First-principles data

W-20Mo (ε_glide = −0.5%, ε_normal = +1%) by VASP (PBE) with the Peierls-Nabarro model -> shear modulus 144 GPa, tetragonal shear modulus C′ 156 GPa, Peierls stress 5.20 GPa
GaAs strained by −1% and capped with GaInP₂, cation layer first by DFT-PBEsol -> size of the barrier's strain 0.965 %
rubidium lead fluoride in Pnma by DFT (LDA) -> formation energy -2.6 eV per atom
sodium hydroxide in Pbcm by PET-MAD corrected by r2SCAN, by classical dynamics (remark: an upper limit) -> log10 of Na's tracer diffusion coefficient (or its upper limit) at 600 K with 2% of its sites empty, in dynamics under a potential corrected by DFT -6.79 cm²/s, log ionic conductivity of Na (or its upper limit) at 600 K with 2% of its sites empty -1.81 log₁₀ of S/cm
Pd/Rh(100) grown at 330 K with a flux of 0.05 ML s⁻¹ by DFT-PBE -> terrace barrier 0.725 eV, descent barrier 0.814 eV
As₄CsIO₆ in P6/mmm by optB86b-vdW -> volume 20 Å³ per atom
Σ11(113) grain boundary in copper with segregated titanium by DFT-PBE -> work of separation 3.02 J/m², segregation energy -0.342 eV per solute, segregation energy of the least bound solute -0.342 eV, boundary expansion 0.624 Å
BaGa₄ in I4/mmm by DFT-PBE -> net magnetic moment 0.0 μB per atom
Ba2Nb4O7 in I4/mmm by r2SCAN+rVV10 -> density 6.74 g/cm³, cohesive energy 6.71 eV/atom, states at Fermi level 0.228 per eV per atom
PrGaO3 in Imma by DFT-r2SCAN -> volume 12 Å³ per atom
C₂Cs₂O₆Zn in I4̄2d by r2SCAN+U, scaled to measurement -> energy of Mn²⁺'s emission from r2SCAN+U 2.25 eV
H₁₈Mg₈Os₃Sn in Pm3̄m, Li_Mg center by the study of a defect (r2SCAN, against HSE06's band edges, with one trapped carrier's self-interaction removed) -> defect's formation energy in mid-gap, under the growth that favours it 0.34 eV
Br|Ge2Si3|CH3 with 12×10¹² holes per cm² by our DFT code (LDA, rigid bands) -> Stark shift of the gap 163 meV, gate voltage -1.78 V, capacitance-equivalent thickness 1.56 nm
Cl/Ge₃/H stack (strain +1%, 6e12 electrons/cm²) by our DFT code (LDA, rigid bands) -> Stark shift of the gap 20 meV
thorium diselenide in Fm3̄m, (111) facet by r2SCAN+rVV10 -> ionization potential 6.3 eV
LiAl3O(BO4)(BO3) in P21/m by DFT-r2SCAN -> volume 8 Å³ per atom
Cs₆PtTe in Amm2 by rev-vdW-DF2 -> volume 61 Å³ per atom
defect chalcopyrite cadmium thiogallate in I4̄ by r2SCAN+rVV10 -> density 4.03 g/cm³, energy above competing phases -30 meV/atom, cohesive energy 3.66 eV/atom [experiment: density 4.03 g/cm³ (defect chalcopyrite)]
Y-doped Cu Σ5(100) twist grain boundary by VASP (PBEsol) -> work of separation 2.50 J/m², segregation energy -1.55 eV per solute, segregation energy of the least bound solute -1.55 eV, boundary expansion 1.03 Å
GeSnY in Cmcm, (010) facet by DFT-r2SCAN -> surface energy 1.0 J/m²
rhombohedral cesium lead trifluoride by DFT-r2SCAN -> density 5.97 g/cm³, energy above competing phases -15 meV/atom, cohesive energy 3.93 eV/atom [experiment: CsPbF3 (Pm-3m): density 6 g/cm³]
Cd displaced from its lattice site in GaP by VASP (LDA) -> least electron energy that displaces 358 keV, energy of the Frenkel pair 4.51 eV, barrier against return 0.339 eV, pair's relaxation volume -5.65 Å³
C₂Te₂Th₂Tl in C2/m by r2SCAN+rVV10 -> formation energy -0.8 eV per atom
AuBiPd₆ in P4/mmm, (112) facet by PET-MAD, on a structure that it relaxed and DFT didn't -> adsorption energy of O by a learned potential, which relaxed the structure 1.52 eV, adsorption energy of OH by a learned potential, which relaxed the structure 0.50 eV, adsorption energy of O less that of OH by a learned potential, which relaxed the structure 1.02 eV